| Crystal | System | Theory | Remark | Energy relative to the polar orthorhombic Pca2_1 phase [meV per formula unit] |
|---|---|---|---|---|
| tetragonal (P42/nmc) Hf0.5Zr0.5O2 with Se on 3.12% of the anion sites | stress-free, one quasi-random Hf16Zr16O62Se2 cell | r2SCAN+rVV10 | this method missed its lab check; the tetragonal cell is distorted, and is tetragonal only on average | 29.9 |
| antipolar orthorhombic (Pbca) ZrO2 with N on 3.12% of the anion sites and F on 3.12% of the anion sites | stress-free, Zr32O60N2F2 cell | HSE06 on r2SCAN+rVV10 geometries | not checked against measurements | -9.2 |
| t-phase ZrO<sub>2</sub> (P42/nmc) doped with 3.12% Sc (cation-site basis) and 1.56% H (anion-site basis) | cell and ions relaxed to zero stress, single Zr<sub>31</sub>ScO<sub>63</sub>H SQS cell | GGA-PBEsol | the same calculation in r2SCAN+rVV10 missed its lab check | 25.9 |
| Sr-Mo co-doped m-ZrO<sub>2</sub> (P21/c), 3.12 cat% Sr and 3.12 cat% Mo | cell and ions relaxed to zero stress, single Zr<sub>30</sub>SrMoO<sub>64</sub> SQS cell | GGA-PBEsol | not checked against measurements | -42.8 |
| monoclinic (P21/c) HfO2 with Gd on 6.25% of the cation sites and F on 3.12% of the anion sites | stress-free, one quasi-random Hf30Gd2O62F2 cell | GGA-PBEsol | not checked against measurements | -50.2 |
| antipolar orthorhombic (Pbca) HfO<sub>2</sub> with La on 6.25% of cation sites, compensating vacancies on 1.56% and uncompensated vacancies on 3.12% of O sites | cell and ions relaxed to zero stress, single Hf<sub>30</sub>La<sub>2</sub>O<sub>61</sub> SQS cell | r2SCAN+rVV10 | not checked against measurements | -16.3 |
| Al-W co-doped m-HfO<sub>2</sub> (P21/c), 6.25 cat% Al and 3.12 cat% W | cell and ions relaxed to zero stress, single Hf<sub>29</sub>Al<sub>2</sub>WO<sub>64</sub> SQS cell | DFT-LDA | not checked against measurements | -46.0 |
| monoclinic (P21/c) ZrO2 with Sc on 6.25% of the cation sites and Cl on 3.12% of the anion sites | stress-free, one quasi-random Zr30Sc2O62Cl2 cell | r2SCAN+rVV10 | not checked against measurements | -42.2 |
| non-polar orthorhombic (Pbcn) Hf0.5Zr0.5O2 with Zn on 3.12% of the cation sites and W on 3.12% of the cation sites | stress-free, one quasi-random Hf15Zr15ZnWO64 cell | HSE06 on r2SCAN+rVV10 geometries | not checked against measurements | 2.5 |
| Tb-doped monoclinic HfO<sub>2</sub> (P21/c) with Tb on 18.8% of cation sites and charge-compensating vacancies on 4.69% of O sites | cell and ions relaxed to zero stress, single Hf<sub>26</sub>Tb<sub>6</sub>O<sub>61</sub> SQS cell | r²SCAN | not checked against measurements; the polar phase is strongly distorted | 14.2 |
| La-doped antipolar Pbca HfO<sub>2</sub> (La on 12.5% of cation sites, compensating vacancies on 3.12% of O sites) with the dopants filling adjacent cation planes normal to the polar-phase b axis one after another | relaxed lattice, Hf<sub>28</sub>La<sub>4</sub>O<sub>62</sub> simulation cell | GGA-PBEsol | not checked against measurements | -10.6 |
| Sr-Nb co-doped m-ZrO<sub>2</sub> (P21/c), 6.25 cat% Sr and 12.5 cat% Nb | cell and ions relaxed to zero stress, single Zr<sub>26</sub>Nb<sub>4</sub>Sr<sub>2</sub>O<sub>64</sub> SQS cell | DFT-LDA | not checked against measurements | -48.4 |
| (Ba, W)-codoped t-HfO<sub>2</sub> (P42/nmc) with dopants on 6.25% and 6.25% of cation sites, respectively | cell and ions relaxed to zero stress, single Hf<sub>28</sub>Ba<sub>2</sub>W<sub>2</sub>O<sub>64</sub> SQS cell | GGA-PBEsol | the same calculation in r2SCAN+rVV10 missed its lab check; the tetragonal cell is distorted, and is tetragonal only on average | -5.3 |
| Ba,Nb co-doped antipolar orthorhombic Pbca Hf<sub>0.5</sub>Zr<sub>0.5</sub>O<sub>2</sub> with 6.25% Ba and 12.5% Nb on the cation sites | cell and ions relaxed to zero stress, single Hf<sub>13</sub>Zr<sub>13</sub>Nb<sub>4</sub>Ba<sub>2</sub>O<sub>64</sub> SQS cell | r2SCAN+rVV10 | not checked against measurements | -20.3 |
| t-phase HfO<sub>2</sub> (P42/nmc) doped with 6.25% Al (cation-site basis) and 3.12% H (anion-site basis) | cell and ions relaxed to zero stress, single Hf<sub>30</sub>Al<sub>2</sub>O<sub>62</sub>H<sub>2</sub> SQS cell | HSE06 on r2SCAN+rVV10 geometries | the same calculation in r2SCAN+rVV10 missed its lab check | 39.1 |
| antipolar orthorhombic (Pbca) Hf0.75Zr0.25O2 with Sc on 6.25% of the cation sites and compensating vacancies on 1.56% of the O sites | stress-free, one quasi-random Hf23Zr7Sc2O63 cell | r2SCAN+rVV10 | not checked against measurements | -16.1 |
| charge-compensated La-doped tetragonal Hf<sub>0.75</sub>Zr<sub>0.25</sub>O<sub>2</sub> (P42/nmc) with La on 12.5% of cation sites and vacancies on 3.12% of O sites | cell and ions relaxed to zero stress, single Hf<sub>21</sub>Zr<sub>7</sub>La<sub>4</sub>O<sub>62</sub> SQS cell | r2SCAN+rVV10 | this method missed its lab check; the tetragonal cell is distorted, and is tetragonal only on average; nearer to cubic than to tetragonal | -21.6 |
| antipolar orthorhombic (Pbca) ZrO2 with Nb on 6.25% of the cation sites and N on 3.12% of the anion sites | stress-free, one quasi-random Zr30Nb2O62N2 cell | DFT-LDA | not checked against measurements | -9.4 |
| Ca-W co-doped m-HfO<sub>2</sub> (P21/c), 3.12 cat% Ca and 3.12 cat% W | cell and ions relaxed to zero stress, single Hf<sub>30</sub>CaWO<sub>64</sub> SQS cell | GGA-PBEsol | not checked against measurements | -55.0 |
| non-polar orthorhombic (Pbcn) HfO2 with Y on 6.25% of the cation sites and W on 3.12% of the cation sites | stress-free, one quasi-random Hf29Y2WO64 cell | r2SCAN+rVV10 | not checked against measurements | 63.1 |
| antipolar orthorhombic ZrO<sub>2</sub> (Pbca) with 12.5 cat.% Y, 6.25 cat.% Ge and charge-compensating oxygen vacancies (3.12% of O sites) | cell and ions relaxed to zero stress, single Zr<sub>26</sub>Y<sub>4</sub>Ge<sub>2</sub>O<sub>62</sub> SQS cell | r²SCAN | not checked against measurements; the polar phase is strongly distorted | 5.4 |
| Hf<sub>0.75</sub>Zr<sub>0.25</sub>O<sub>2</sub> + 6.25 at.% Ba (cation basis), orthorhombic Pbca, antipolar, with 3.12% of O sites empty to balance the dopant charge | cell and ions relaxed to zero stress, single Hf<sub>23</sub>Zr<sub>7</sub>Ba<sub>2</sub>O<sub>62</sub> SQS cell | r2SCAN+rVV10 | not checked against measurements | -30.0 |
| tetragonal (P42/nmc) Hf0.5Zr0.5O2 with Y on 6.25% of the cation sites and H on 3.12% of the anion sites | stress-free, one quasi-random Hf15Zr15Y2O62H2 cell | GGA-PBEsol | the same calculation in r2SCAN+rVV10 missed its lab check | 36.6 |
| tetragonal (P42/nmc) HfO2 with Pr on 6.25% of the cation sites and compensating vacancies on 1.56% of the O sites | stress-free, one quasi-random Hf30Pr2O63 cell | GGA-PBEsol | the same calculation in r2SCAN+rVV10 missed its lab check; the tetragonal cell is distorted, and is tetragonal only on average | 28.4 |